Simulation summary

formula; symmetry; theory; volume per atom [Å^3/atom]
TiPd4Au; Cmme; r2SCAN; 15.3
CrSeS; R3m; r²SCAN+rVV10; 19.5